Simulation summary

Crystal; Symmetry; System; Theory; Remark; Result
TaCo6Si6; P6/mmm; (10-11) facet, 10.9 Å slab; BEEF-vdW; doubtful: it includes the strain energy of another functional's geometry; surface energy per unit area 2.2 J/m^2
SrPd6Sb4; P-6m2; -; LAK; -; DOS within ~0.4 eV of E_F 0.426 states/eV per atom
Sr4Mg3; I4/mmm; (110) facet, 8.6 Å slab; HSE06; -; workfunction 2.7 eV
MoRh2; Pnma; (001) facet, 12.3 Å slab; PET-OMat-S (machine-learned potential); -; surface energy per unit area 2.7 J/m^2
Sr2Sn2Bi; -; (110) film, about 9 Å thick (on the ordered crystal's own axes); r²SCAN; -; workfunction 3.1 eV
Sn3Ge2Si2; P1; neutral Ge on the Sn site (next to 3 Ge and 1 Sn), pure-element reservoirs, 28-atom supercell; LDA; doubtful: it includes the strain energy of another functional's geometry; defect formation enthalpy ΔH_f 0.2 eV
PdPt2Sb2; R-3m; Si dopant on a Sb site, 1 out of 14; GGA-PBEsol; -; substitutional energy -0.3 eV
Ti2TaNi2Al5; P4/mbm; (100) surface, 17.2 Å film; BEEF-vdW; -; workfunction 4.3 eV
AlSiO3; -; (10-10)-oriented film, ≈8-Å-thick layer with the outermost O substituted by Se, indices in the ordered crystal's lattice basis; r²SCAN; -; computed E_g 2.7 eV
Be3HgTe2S2; Cmm2; -; r2SCAN+rVV10; -; V/N 21 Å^3/atom
Ac2O2BrCl; P4mm; -; GGA-PBEsol; -; static dielectric constant κ 14
Ta3NbW4; I4mm; -; PET-OMat-S (machine-learned potential); -; heat of formation -0.1 eV atom⁻¹
Mg2Y3Al; P-3m1; -; HSE06; -; DOS within ~0.4 eV of E_F 0.670 states/eV per atom
W4Ru3Ir; Fmm2; -; r²SCAN; -; "DOS within ~0.4 eV of E_F 0.932 states/eV per atom; enthalpy of mixing ΔH_mix from the Pmma end members WIr and WRu -2.884 meV/atom"
PrZn3P3; P63/mmc; -; r²SCAN; doubtful: the cells may be in different spin or electronic states, so their differences needn't come from the stated change; "DOS within ~0.4 eV of E_F 0.431 states/eV per atom; spin polarisation of the electronic states near the Fermi level 86.49 %; maximum local spin moment 2.059 μB"
RbKLiAs; P21/m; -; r²SCAN; -; "G_H 8.82 GPa; Young's modulus (Voigt–Reuss–Hill average) 22.59 GPa; Poisson's ratio (Hill) 0.281; aggregate compressional wave velocity V_P 3.280 km/s; speed of sound (shear waves, polycrystal) 1.811 km/s; Θ_D (elastic) 189.5 K"
Ta2RuCoSi2; R-3m; -; GGA-PBEsol; -; bulk modulus B 199 GPa
half-Heusler ZrNiGe; F-43m; (110) surface, 10.3 Å film; HSE06; doubtful: it includes the strain energy of another functional's geometry; surface energy per unit area 2.3 J/m^2
HfTiP; P31m; neutral P monovacancy (next to 3 Hf and 6 Ti), pure-element reservoirs, 27-atom supercell; r²SCAN; -; defect formation enthalpy ΔH_f 4.3 eV
Li3AcAsP; C2/m; -; GGA-PBEsol; doubtful; CBM effective mass 0.26 m0
Ba3Ti2MnO9; P-3m1; neutral Li interstitial defect, 45-atom supercell; HSE06; doubtful; computed width of the largest electronic gap close to E_F 2.551 eV
MnCoB2; Pmc21; (010) facet, 7.9 Å slab; r²SCAN; -; surface energy per unit area 2.1 J/m^2
CoNiCu3; R3m; -; EAM (force field); -; bulk modulus B 135 GPa
CrTa2NbC4; R3m; Hf dopant on a Nb site, 1 out of 4; GGA-PBEsol; -; "DOS within ~0.4 eV of E_F 0.437 states/eV per atom; spin polarisation of the electronic states near the Fermi level 20.31 %; M_tot per cell 6.345 μB; maximum local spin moment 1.557 μB"
Nb3Se2; I4/mmm; nanosheet, 2-layer; HSE06+D3(BJ); doubtful; workfunction 4.0 eV
PtGaSi; F-43m; -; GGA-PBEsol; doubtful; DOS within ~0.4 eV of E_F 0.383 states/eV per atom
BaPt3As; Cmcm; (110) surface, 10.9 Å film; HSE12s; -; DOS within ~0.2 eV of E_F 0.311 states/eV per atom
GdS2; P21/c; (001) surface, 3.9 Å film; GGA-PBEsol; -; E_vac − E_CBM 4.4 eV
CeOsSi3; I4mm; -; GGA-PBEsol; -; V/N 17 Å^3/atom
Y3WO7; C2221; neutral W monovacancy, pure-element reservoirs, 44-atom supercell; GGA-PBEsol; -; defect formation enthalpy ΔH_f 5.5 eV
NaAlSnPbO6; R3; -; GGA-PBEsol; -; Θ_D (elastic) 473.5 K
CaPdIn2; -; (001)-oriented film, ~8 Å thick; r²SCAN; -; DOS within ~0.2 eV of E_F 0.696 states/eV per atom